Simulation summary

Task: estimate the BLYP result for a (100)-oriented surface of ordered Mg0.4Zn0.6S0.8Se0.2 in Imm2 (thickness t = 7.8 Å).
Answer: calculated lowest direct bandgap 2.761 eV

Q: What does r2SCAN give for a neutral Mg-site vacancy in MgO4SiZn in Pmc21 (supercell of 28 atoms)?
A: The total spin moment per cell is 2 μB and the largest local magnetic moment (spin contribution) is 0.238 μB.